Relaxed structures from a DFT study of the reaction O-H* + Ni(acac)2 → O-Ni(acac)* + Hacac (first ligand exchange) on hydroxylated α-Al2O3(0001), with 15.3 bridging OH per nm²

They can include metastable forms and reference structures, such as a clean host or a free molecule. Learned potentials proposed many of the starting structures, and made any amorphous part.

A slab (Al49C5H27NiO86), relaxed in r2SCAN+rVV10 with the first 35 atoms held:
168
Lattice="12.5758 0 0 -6.2879 10.891 0 0 0 27.5" pbc="T T F"
Al 0.001 0 6
Al 8.085 1.556 6
Al 3.594 3.112 6
Al -0.897 4.668 6
Al 7.187 6.224 6
Al 2.696 7.78 6
Al -1.796 9.335 6
O 11.002 0.59 6.137
O 1.299 1.069 6.137
O 3.871 1.453 6.137
O 6.511 2.146 6.137
O 9.383 2.625 6.137
O -0.621 3.009 6.137
O 2.019 3.702 6.137
O 4.892 4.181 6.137
O 7.464 4.565 6.137
O -2.472 5.258 6.137
O 0.401 5.737 6.137
O 2.972 6.121 6.137
O 5.612 6.814 6.137
O -4.091 7.293 6.137
O -1.519 7.677 6.137
O 1.121 8.369 6.137
O 3.994 8.848 6.137
O 6.565 9.233 6.137
O -3.37 9.925 6.137
O -0.498 10.404 6.137
O 2.074 10.789 6.137
Al 5.391 1.038 7.002
Al 0.899 2.594 7.002
Al 8.984 4.149 7.002
Al 4.492 5.705 7.002
Al 0.001 7.261 7.002
Al -4.491 8.817 7.002
Al 3.594 10.373 7.002
Al 2.695 0.518 7.282
Al 10.779 2.074 7.281
Al 6.289 3.63 7.28
Al 1.797 5.189 7.279
Al -2.695 6.743 7.279
Al 5.39 8.299 7.281
Al 0.9 9.853 7.282
O 4.275 0.066 8.285
O 6.787 0.559 8.281
O 9.598 0.933 8.279
O -0.214 1.62 8.281
O 2.298 2.117 8.283
O 5.107 2.49 8.282
O 7.867 3.175 8.282
O 10.379 3.669 8.275
O 0.616 4.043 8.28
O 3.379 4.729 8.278
O 5.89 5.224 8.28
O 8.697 5.599 8.278
O -1.119 6.289 8.272
O 1.4 6.783 8.275
O 4.211 7.156 8.274
O 6.972 7.846 8.28
O -3.093 8.34 8.278
O -0.285 8.713 8.279
O 2.479 9.4 8.28
O 4.994 9.894 8.277
O -4.773 10.27 8.28
Al 3.597 3.112 9.146
Al -0.903 4.667 9.14
Al 8.087 1.551 9.154
Al 7.189 6.224 9.15
Al 2.7 7.779 9.162
Al -1.797 9.332 9.158
Al -6.287 10.888 9.152
Al 5.389 1.032 9.615
Al 0.894 2.593 9.613
Al 8.975 4.146 9.612
Al 4.496 5.71 9.601
Al -0.005 7.269 9.605
Al -4.49 8.818 9.613
Al 3.59 10.368 9.615
O 0.195 5.63 10.438
O 2.98 6.336 10.442
O 8.359 0.12 10.463
O 11.188 0.476 10.467
O 1.118 0.968 10.472
O 3.866 1.677 10.467
O 6.688 2.033 10.474
O 9.192 2.517 10.467
O -0.628 3.226 10.456
O 2.204 3.601 10.484
O 4.695 4.081 10.482
O 7.458 4.788 10.467
O -2.294 5.14 10.464
O 5.801 6.705 10.461
O 8.303 7.187 10.466
O -1.526 7.896 10.457
O 1.309 8.246 10.465
O 3.804 8.741 10.466
O 6.568 9.46 10.463
O -3.185 9.809 10.476
O -0.683 10.292 10.472
Al 1.762 5.221 11.337
Al 2.7 0.509 11.394
Al 10.775 2.066 11.387
Al 6.292 3.627 11.393
Al -2.684 6.736 11.386
Al 5.388 8.306 11.38
Al 0.91 9.844 11.388
Al 12.558 0.025 11.725
Al 8.058 1.572 11.73
Al 3.563 3.113 11.714
Al -0.926 4.669 11.708
Al 7.17 6.252 11.718
Al -1.805 9.347 11.738
Al 2.651 7.759 11.759
H 4.092 5.23 12.529
O -0.254 8.864 12.544
O 6.928 0.441 12.602
O 9.601 1.095 12.566
O -0.426 1.543 12.63
O 2.452 2.009 12.627
O 5.1 2.675 12.581
O 7.655 3.099 12.631
O 10.526 3.548 12.606
O 0.624 4.189 12.551
O 3.259 4.716 12.641
O 6.02 5.127 12.594
O 8.706 5.765 12.568
O -1.304 6.191 12.619
O 1.613 6.568 12.619
H -0.521 6.769 12.644
O 4.241 7.337 12.555
O 6.772 7.771 12.625
O -2.925 8.21 12.621
H 7.525 8.384 12.648
O 2.269 9.308 12.63
O 5.145 9.786 12.61
O -4.765 10.439 12.574
O -2.216 10.874 12.631
H 4.838 0.581 12.659
H 0.315 2.173 12.662
H 8.407 3.715 12.655
H 3.033 9.908 12.653
H 7.279 0.138 13.442
H -1.651 3.267 13.433
H 0.707 4.58 13.43
H -2.515 7.915 13.438
H 5.54 9.489 13.433
H 9.778 1.338 13.474
H 2.855 1.727 13.451
H 5.234 2.943 13.49
H 6.349 4.869 13.457
H 8.869 6.03 13.472
H 4.394 7.571 13.47
H 0.037 8.852 13.455
H -4.602 10.702 13.479
Ni 2.48 5.761 14.018
O 1.648 6.892 15.168
O 3.455 4.832 15.261
C 1.844 6.922 16.427
C 3.462 5.077 16.513
H 1.35 8.961 16.779
H -0.004 7.851 16.927
H 5.385 4.273 16.956
C 2.709 6.078 17.129
H 4.056 3.15 17.196
C 1.058 7.976 17.15
C 4.361 4.191 17.326
H 2.789 6.199 18.2
H 1.21 7.939 18.227
H 4.339 4.442 18.384

A slab (Al49C5H27NiO86), relaxed in r2SCAN+rVV10 with the first 35 atoms held:
168
Lattice="12.5758 0 0 -6.2879 10.891 0 0 0 27.5" pbc="T T F"
Al 0.001 0 6
Al 8.085 1.556 6
Al 3.594 3.112 6
Al -0.897 4.668 6
Al 7.187 6.224 6
Al 2.696 7.78 6
Al -1.796 9.335 6
O 11.002 0.59 6.137
O 1.299 1.069 6.137
O 3.871 1.453 6.137
O 6.511 2.146 6.137
O 9.383 2.625 6.137
O -0.621 3.009 6.137
O 2.019 3.702 6.137
O 4.892 4.181 6.137
O 7.464 4.565 6.137
O -2.472 5.258 6.137
O 0.401 5.737 6.137
O 2.972 6.121 6.137
O 5.612 6.814 6.137
O -4.091 7.293 6.137
O -1.519 7.677 6.137
O 1.121 8.369 6.137
O 3.994 8.848 6.137
O 6.565 9.233 6.137
O -3.37 9.925 6.137
O -0.498 10.404 6.137
O 2.074 10.789 6.137
Al 5.391 1.038 7.002
Al 0.899 2.594 7.002
Al 8.984 4.149 7.002
Al 4.492 5.705 7.002
Al 0.001 7.261 7.002
Al -4.491 8.817 7.002
Al 3.594 10.373 7.002
Al 2.695 0.518 7.282
Al 10.779 2.074 7.281
Al 6.289 3.63 7.28
Al 1.797 5.189 7.279
Al -2.695 6.743 7.279
Al 5.39 8.299 7.281
Al 0.9 9.853 7.282
O 4.275 0.066 8.285
O 6.787 0.559 8.281
O 9.598 0.933 8.279
O -0.214 1.62 8.281
O 2.298 2.117 8.283
O 5.107 2.49 8.282
O 7.867 3.175 8.282
O 10.379 3.669 8.275
O 0.616 4.043 8.279
O 3.379 4.729 8.278
O 5.89 5.224 8.28
O 8.697 5.599 8.278
O -1.119 6.289 8.272
O 1.4 6.783 8.275
O 4.211 7.156 8.274
O 6.972 7.846 8.28
O -3.093 8.34 8.278
O -0.285 8.713 8.279
O 2.479 9.4 8.28
O 4.994 9.894 8.277
O -4.773 10.27 8.28
Al 3.597 3.112 9.146
Al -0.903 4.667 9.141
Al 7.189 6.224 9.15
Al 8.087 1.551 9.154
Al 2.7 7.779 9.162
Al -1.797 9.332 9.157
Al -6.287 10.888 9.152
Al 5.389 1.032 9.615
Al 0.894 2.593 9.612
Al 8.975 4.146 9.612
Al 4.496 5.71 9.601
Al -0.005 7.269 9.605
Al -4.49 8.818 9.613
Al 3.59 10.367 9.615
O 0.196 5.63 10.438
O 2.98 6.336 10.441
O 8.359 0.12 10.463
O 11.188 0.477 10.467
O 1.118 0.968 10.472
O 3.866 1.677 10.468
O 6.688 2.033 10.474
O 9.191 2.517 10.467
O -0.628 3.226 10.456
O 2.204 3.6 10.482
O 4.695 4.081 10.481
O 7.458 4.788 10.467
O -2.294 5.14 10.464
O 5.802 6.705 10.461
O 8.304 7.187 10.466
O -1.525 7.896 10.457
O 1.309 8.245 10.466
O 3.804 8.741 10.467
O 6.568 9.46 10.463
O -3.185 9.809 10.476
O -0.683 10.292 10.472
Al 1.763 5.22 11.337
Al 2.7 0.509 11.395
Al 10.775 2.066 11.387
Al 6.292 3.627 11.393
Al -2.684 6.736 11.386
Al 5.388 8.306 11.38
Al 0.91 9.844 11.389
Al 12.558 0.025 11.725
Al 8.058 1.572 11.73
Al 3.563 3.111 11.712
Al -0.925 4.669 11.708
Al 7.17 6.252 11.717
Al -1.805 9.347 11.737
Al 2.651 7.759 11.76
H 4.091 5.229 12.525
O -0.254 8.864 12.545
O 6.929 0.441 12.602
O 9.601 1.095 12.566
O -0.426 1.543 12.63
O 2.452 2.009 12.626
O 5.099 2.675 12.581
O 7.655 3.099 12.631
O 10.526 3.548 12.606
O 0.624 4.189 12.552
O 3.258 4.715 12.637
O 6.02 5.127 12.593
O 8.706 5.765 12.568
O -1.304 6.191 12.62
O 1.614 6.568 12.621
H -0.521 6.77 12.645
O 4.242 7.336 12.554
O 6.771 7.771 12.625
O -2.925 8.21 12.621
H 7.525 8.384 12.648
O 2.269 9.308 12.631
O 5.145 9.786 12.609
O -4.765 10.439 12.574
O -2.216 10.874 12.632
H 4.837 0.582 12.66
H 0.315 2.172 12.663
H 8.407 3.715 12.655
H 3.033 9.908 12.653
H 7.281 0.138 13.441
H -1.651 3.268 13.433
H 0.709 4.583 13.429
H -2.517 7.917 13.439
H 5.537 9.49 13.434
H 9.778 1.339 13.474
H 2.853 1.73 13.452
H 5.229 2.947 13.49
H 6.349 4.869 13.457
H 8.869 6.031 13.472
H 4.398 7.567 13.47
H 0.035 8.858 13.456
H -4.602 10.701 13.479
Ni 2.486 5.758 14.016
O 1.673 6.898 15.171
O 3.461 4.821 15.254
C 1.886 6.933 16.428
C 3.479 5.067 16.505
H 1.37 8.974 16.72
H 5.371 4.162 16.887
H 0.052 7.849 17.004
C 2.745 6.08 17.125
C 1.123 8.003 17.153
H 3.99 3.142 17.255
C 4.367 4.165 17.314
H 2.841 6.207 18.193
H 1.341 8.014 18.219
H 4.417 4.466 18.358

A slab (Al49C5H27NiO86, net moment 2 μB), relaxed in r2SCAN+rVV10 with the first 35 atoms held:
168
Lattice="12.5758 0 0 -6.2879 10.891 0 0 0 27.5" pbc="T T F"
Al 0.001 0 6
Al 8.085 1.556 6
Al 3.594 3.112 6
Al -0.897 4.668 6
Al 7.187 6.224 6
Al 2.696 7.78 6
Al -1.796 9.335 6
O 11.002 0.59 6.137
O 1.299 1.069 6.137
O 3.871 1.453 6.137
O 6.511 2.146 6.137
O 9.383 2.625 6.137
O -0.621 3.009 6.137
O 2.019 3.702 6.137
O 4.892 4.181 6.137
O 7.464 4.565 6.137
O -2.472 5.258 6.137
O 0.401 5.737 6.137
O 2.972 6.121 6.137
O 5.612 6.814 6.137
O -4.091 7.293 6.137
O -1.519 7.677 6.137
O 1.121 8.369 6.137
O 3.994 8.848 6.137
O 6.565 9.233 6.137
O -3.37 9.925 6.137
O -0.498 10.404 6.137
O 2.074 10.789 6.137
Al 5.391 1.038 7.002
Al 0.899 2.594 7.002
Al 8.984 4.149 7.002
Al 4.492 5.705 7.002
Al 0.001 7.261 7.002
Al -4.491 8.817 7.002
Al 3.594 10.373 7.002
Al 2.696 0.518 7.281
Al 10.78 2.075 7.282
Al 6.289 3.63 7.28
Al 1.796 5.188 7.28
Al -2.694 6.743 7.28
Al 5.39 8.299 7.28
Al 0.899 9.853 7.281
O 4.273 0.064 8.281
O 6.787 0.557 8.278
O 9.599 0.934 8.28
O -0.215 1.621 8.282
O 2.297 2.118 8.283
O 5.105 2.487 8.276
O 7.868 3.178 8.282
O 10.383 3.67 8.278
O 0.617 4.043 8.28
O 3.376 4.733 8.279
O 5.889 5.227 8.279
O 8.698 5.599 8.28
O -1.116 6.288 8.274
O 1.402 6.782 8.276
O 4.209 7.158 8.275
O 6.969 7.844 8.282
O -3.096 8.337 8.278
O -0.287 8.712 8.275
O 2.483 9.402 8.281
O 4.993 9.894 8.281
O -4.774 10.268 8.28
Al 3.597 3.113 9.146
Al -0.897 4.668 9.147
Al 0.003 0.001 9.15
Al 8.085 1.554 9.152
Al 7.188 6.222 9.15
Al 2.7 7.779 9.155
Al -1.798 9.33 9.155
Al 5.385 1.033 9.609
Al 0.9 2.598 9.617
Al 8.978 4.149 9.615
Al 4.49 5.703 9.602
Al -0.005 7.263 9.607
Al -4.492 8.812 9.611
Al 3.59 10.373 9.614
O 0.209 5.63 10.447
O 1.303 8.269 10.441
O 8.359 0.127 10.459
O 11.185 0.476 10.475
O 1.114 0.963 10.469
O 3.859 1.667 10.46
O 6.692 2.032 10.461
O 9.197 2.522 10.47
O -0.617 3.227 10.47
O 2.2 3.601 10.491
O 4.7 4.062 10.455
O 7.45 4.788 10.467
O -2.287 5.138 10.465
O 2.993 6.35 10.462
O 5.783 6.711 10.468
O 8.296 7.181 10.47
O -1.528 7.894 10.456
O 3.805 8.746 10.485
O 6.565 9.456 10.464
O -3.19 9.802 10.473
O -0.694 10.295 10.465
Al 2.695 0.497 11.389
Al 10.78 2.073 11.395
Al 6.287 3.615 11.391
Al 1.787 5.231 11.396
Al -2.683 6.73 11.388
Al 5.391 8.3 11.364
Al 0.89 9.866 11.376
Al 12.555 0.024 11.722
Al 8.062 1.581 11.727
Al 3.557 3.088 11.707
Al -0.904 4.672 11.714
Al 7.168 6.237 11.72
Al 2.597 7.79 11.735
Al -1.813 9.34 11.736
H 4.205 5.066 12.429
O 5.975 5.132 12.539
O -0.257 8.876 12.536
O 6.914 0.459 12.588
O 9.601 1.096 12.573
O -0.423 1.535 12.637
O 2.442 1.989 12.621
O 5.106 2.648 12.559
O 7.646 3.1 12.624
O -2.032 3.551 12.615
O 0.641 4.233 12.608
O 3.318 4.673 12.616
O 8.707 5.752 12.559
O -1.301 6.196 12.619
O 1.618 6.599 12.631
H -0.518 6.778 12.637
O 6.75 7.752 12.623
O -2.936 8.205 12.617
H 7.501 8.37 12.649
O 2.253 9.348 12.609
O 5.161 9.766 12.631
H 2.994 9.976 12.617
O -4.772 10.425 12.573
O -2.224 10.866 12.626
H 4.829 0.576 12.65
H 0.327 2.152 12.687
H 8.378 3.737 12.662
O 4.147 7.407 12.722
H 7.241 0.152 13.436
H 2.845 1.706 13.446
H -1.623 3.274 13.438
H 0.694 4.765 13.408
H -2.545 7.916 13.445
H 4.272 8.079 13.402
H 0.041 8.854 13.445
H 5.619 9.499 13.434
H 9.765 1.363 13.478
H 5.29 2.872 13.471
H 5.978 5.035 13.496
H 8.905 5.93 13.477
H -4.602 10.704 13.472
Ni 2.999 6.165 13.939
O 4.589 5.685 15.037
H 7.218 6.643 14.993
O 2.451 7.52 15.242
H 2.594 10.173 15.517
C 5.218 6.615 15.634
C 3.321 8.217 15.844
C 6.675 6.361 15.903
C 4.67 7.855 16.006
H 6.844 5.301 16.092
C 2.841 9.54 16.375
H 5.318 8.55 16.524
H 7.061 6.957 16.728
H 1.92 9.392 16.941
H 3.58 10.044 16.994

A slab (Al49C5H27NiO86), relaxed in r2SCAN+rVV10 with the first 35 atoms held:
168
Lattice="12.5758 0 0 -6.2879 10.891 0 0 0 27.5" pbc="T T F"
Al 0.001 0 6
Al 8.085 1.556 6
Al 3.594 3.112 6
Al -0.897 4.668 6
Al 7.187 6.224 6
Al 2.696 7.78 6
Al -1.796 9.335 6
O 11.002 0.59 6.137
O 1.299 1.069 6.137
O 3.871 1.453 6.137
O 6.511 2.146 6.137
O 9.383 2.625 6.137
O -0.621 3.009 6.137
O 2.019 3.702 6.137
O 4.892 4.181 6.137
O 7.464 4.565 6.137
O -2.472 5.258 6.137
O 0.401 5.737 6.137
O 2.972 6.121 6.137
O 5.612 6.814 6.137
O -4.091 7.293 6.137
O -1.519 7.677 6.137
O 1.121 8.369 6.137
O 3.994 8.848 6.137
O 6.565 9.233 6.137
O -3.37 9.925 6.137
O -0.498 10.404 6.137
O 2.074 10.789 6.137
Al 5.391 1.038 7.002
Al 0.899 2.594 7.002
Al 8.984 4.149 7.002
Al 4.492 5.705 7.002
Al 0.001 7.261 7.002
Al -4.491 8.817 7.002
Al 3.594 10.373 7.002
Al 2.695 0.519 7.279
Al 10.78 2.074 7.281
Al 6.289 3.632 7.281
Al 1.798 5.19 7.281
Al -2.694 6.742 7.278
Al 5.387 8.298 7.283
Al 0.902 9.853 7.282
O 4.274 0.068 8.288
O 6.788 0.561 8.277
O 9.601 0.932 8.277
O -0.214 1.622 8.284
O 2.299 2.114 8.278
O 5.101 2.486 8.285
O 7.868 3.177 8.277
O 10.383 3.673 8.275
O 0.616 4.044 8.279
O 3.373 4.732 8.278
O 5.89 5.226 8.275
O 8.698 5.602 8.272
O -1.113 6.291 8.279
O 1.4 6.782 8.28
O 4.207 7.154 8.282
O 6.97 7.848 8.28
O -3.091 8.339 8.272
O -0.279 8.713 8.277
O 2.48 9.399 8.281
O 4.994 9.894 8.279
O -4.775 10.272 8.284
Al 8.091 1.554 9.15
Al 3.585 3.12 9.144
Al -0.895 4.671 9.144
Al 7.185 6.221 9.147
Al -1.787 9.326 9.143
Al 2.697 7.777 9.169
Al 6.283 10.889 9.157
Al 5.396 1.042 9.609
Al 0.889 2.604 9.61
Al 8.98 4.151 9.604
Al 4.488 5.716 9.62
Al 0.011 7.254 9.617
Al -4.505 8.811 9.602
Al 3.593 10.366 9.617
O 8.361 0.123 10.458
O 11.192 0.481 10.469
O 1.122 0.986 10.476
O 3.855 1.68 10.487
O 6.696 2.04 10.462
O 9.195 2.521 10.456
O -0.63 3.233 10.464
O 2.193 3.57 10.485
O 4.712 4.077 10.452
O 7.469 4.797 10.456
O -2.294 5.157 10.452
O 0.215 5.626 10.473
O 2.966 6.322 10.472
O 5.806 6.709 10.463
O 8.309 7.192 10.452
O -1.514 7.906 10.461
O 1.31 8.248 10.473
O 3.807 8.741 10.468
O 6.575 9.47 10.476
O -3.183 9.799 10.454
O -0.682 10.303 10.468
Al 2.699 0.477 11.296
Al 10.768 2.074 11.383
Al 6.313 3.652 11.39
Al 1.805 5.169 11.438
Al -2.691 6.757 11.378
Al 5.386 8.296 11.423
Al 0.92 9.844 11.385
Al 12.55 0.027 11.743
Al 8.056 1.58 11.721
Al 3.63 3.171 11.705
Al -0.954 4.693 11.696
Al 7.185 6.264 11.714
Al -1.802 9.363 11.72
Al 2.696 7.771 11.755
O 5.166 2.664 12.545
O 4.07 0.039 12.59
O 6.934 0.442 12.603
H 4.856 0.617 12.578
O 9.595 1.099 12.56
O -0.448 1.55 12.636
O 7.676 3.111 12.619
O 10.492 3.564 12.588
H 8.444 3.707 12.645
O 0.528 4.237 12.637
O 6.039 5.15 12.58
O 8.721 5.785 12.555
O -1.327 6.223 12.617
O 1.563 6.652 12.642
H -0.565 6.828 12.631
O 4.235 7.376 12.613
O 6.8 7.784 12.613
O -2.944 8.253 12.601
H 7.56 8.386 12.637
O -0.275 8.886 12.57
O 2.272 9.316 12.619
O 5.137 9.785 12.6
O -4.735 10.547 12.572
H 0.264 2.201 12.717
O 3.117 4.583 12.655
H 4.415 6.429 12.726
H 3.037 9.915 12.655
O 2.592 2.134 12.911
H 7.327 0.161 13.432
H 3.147 1.493 13.386
H -1.694 3.305 13.427
H -2.571 7.962 13.435
H 9.778 1.343 13.466
H 5.299 2.934 13.454
H 0.538 4.747 13.453
H 6.33 4.914 13.462
H 8.883 6.021 13.467
H 1.988 6.382 13.469
H -0.074 9.107 13.478
H 5.378 9.422 13.455
H -4.606 10.844 13.473
Ni 2.508 3.617 14.093
O 2.372 5.167 15.042
O 2.019 2.479 15.44
H 1.291 7.249 16.174
C 2.014 5.251 16.268
C 1.716 2.835 16.625
H 2.949 7.103 16.723
C 1.958 6.651 16.8
H 0.575 1.105 17.109
C 1.695 4.16 17.076
C 1.367 1.71 17.554
H 2.236 1.06 17.676
H 1.619 6.686 17.833
H 1.414 4.348 18.102
H 1.048 2.067 18.531

A slab (Al49C5H27NiO86, net moment 2 μB), relaxed in r2SCAN+rVV10 with the first 35 atoms held:
168
Lattice="12.5758 0 0 -6.2879 10.891 0 0 0 27.5" pbc="T T F"
Al 0.001 0 6
Al 8.085 1.556 6
Al 3.594 3.112 6
Al -0.897 4.668 6
Al 7.187 6.224 6
Al 2.696 7.78 6
Al -1.796 9.335 6
O 11.002 0.59 6.137
O 1.299 1.069 6.137
O 3.871 1.453 6.137
O 6.511 2.146 6.137
O 9.383 2.625 6.137
O -0.621 3.009 6.137
O 2.019 3.702 6.137
O 4.892 4.181 6.137
O 7.464 4.565 6.137
O -2.472 5.258 6.137
O 0.401 5.737 6.137
O 2.972 6.121 6.137
O 5.612 6.814 6.137
O -4.091 7.293 6.137
O -1.519 7.677 6.137
O 1.121 8.369 6.137
O 3.994 8.848 6.137
O 6.565 9.233 6.137
O -3.37 9.925 6.137
O -0.498 10.404 6.137
O 2.074 10.789 6.137
Al 5.391 1.038 7.002
Al 0.899 2.594 7.002
Al 8.984 4.149 7.002
Al 4.492 5.705 7.002
Al 0.001 7.261 7.002
Al -4.491 8.817 7.002
Al 3.594 10.373 7.002
Al 2.695 0.519 7.28
Al 10.779 2.073 7.281
Al 6.288 3.631 7.28
Al 1.799 5.189 7.281
Al -2.695 6.744 7.28
Al 5.389 8.299 7.281
Al 0.9 9.854 7.282
O 4.273 0.068 8.284
O 6.787 0.561 8.277
O 9.598 0.933 8.277
O -0.217 1.623 8.286
O 2.295 2.114 8.279
O 5.103 2.488 8.28
O 7.869 3.177 8.278
O 10.385 3.669 8.28
O 0.613 4.043 8.281
O 3.374 4.73 8.278
O 5.892 5.226 8.274
O 8.701 5.6 8.274
O -1.111 6.289 8.284
O 1.398 6.78 8.281
O 4.208 7.156 8.276
O 6.972 7.847 8.278
O -3.09 8.341 8.275
O -0.282 8.712 8.277
O 2.478 9.4 8.279
O 4.992 9.895 8.277
O -4.776 10.271 8.282
Al 3.589 3.113 9.147
Al -0.894 4.668 9.143
Al 7.188 6.223 9.146
Al -1.791 9.332 9.147
Al 8.087 1.553 9.15
Al 2.698 7.779 9.162
Al 6.283 10.887 9.158
Al 5.388 1.043 9.611
Al 0.891 2.594 9.611
Al 8.978 4.148 9.606
Al 4.494 5.714 9.61
Al 0.008 7.256 9.618
Al -4.501 8.818 9.609
Al 3.588 10.368 9.615
O 2.973 6.34 10.449
O 8.355 0.125 10.458
O 11.184 0.476 10.47
O 1.108 0.974 10.477
O 3.862 1.686 10.474
O 6.69 2.042 10.466
O 9.194 2.52 10.462
O -0.618 3.228 10.489
O 2.18 3.58 10.481
O 4.708 4.081 10.453
O 7.468 4.793 10.457
O -2.288 5.149 10.454
O 0.223 5.617 10.491
O 5.807 6.704 10.458
O 8.31 7.19 10.452
O -1.517 7.902 10.462
O 1.307 8.253 10.468
O 3.804 8.744 10.463
O 6.564 9.459 10.469
O -3.189 9.814 10.465
O -0.687 10.302 10.466
Al 2.687 0.514 11.346
Al 10.765 2.061 11.392
Al 6.3 3.648 11.391
Al 1.848 5.207 11.402
Al -2.692 6.751 11.378
Al 5.381 8.281 11.419
Al 0.908 9.847 11.382
Al 8.049 1.58 11.722
Al 3.611 3.185 11.711
Al -0.951 4.675 11.692
Al 7.184 6.258 11.712
Al 2.696 7.796 11.747
Al -1.816 9.365 11.721
Al 6.253 10.885 11.737
O 4.072 0.017 12.612
O 6.924 0.444 12.603
H 4.851 0.603 12.613
O 9.585 1.097 12.566
O -0.466 1.509 12.649
O 5.132 2.669 12.567
O 7.661 3.107 12.624
O 10.503 3.554 12.595
O 3.08 4.593 12.642
O 6.035 5.146 12.578
O 8.721 5.773 12.557
O -1.315 6.217 12.614
O 1.556 6.673 12.616
H -0.579 6.855 12.602
O 4.224 7.364 12.602
O 6.794 7.774 12.611
O -2.943 8.236 12.601
H 7.54 8.393 12.636
O -0.281 8.88 12.566
O 2.265 9.328 12.617
O 5.117 9.763 12.594
O -4.759 10.482 12.575
O 2.508 2.024 12.723
H 8.42 3.713 12.652
H 4.379 6.411 12.709
H 3.027 9.931 12.655
H 0.29 2.096 12.75
O 0.5 4.304 12.795
H 3.038 1.504 13.346
H 7.317 0.16 13.431
H -1.68 3.304 13.435
H 0.371 5.053 13.398
H -2.573 7.962 13.442
H 5.359 9.4 13.449
H 9.764 1.346 13.472
H 5.297 2.963 13.463
H 6.334 4.919 13.461
H 8.872 6.032 13.466
H 1.945 6.422 13.465
H -0.083 9.113 13.472
H -4.651 10.766 13.484
Ni 2.022 3.64 13.942
O 1.715 5.182 15.136
O 1.356 2.372 15.251
H 0.086 7.078 16.015
C 0.955 5.148 16.157
H -0.516 0.913 16.348
C 0.669 2.676 16.275
C 0.422 3.983 16.725
C 0.628 6.486 16.758
C 0.091 1.512 17.03
H 1.556 7.02 16.972
H 0.905 0.869 17.373
H -0.2 4.097 17.602
H 0.029 6.408 17.663
H -0.51 1.819 17.883
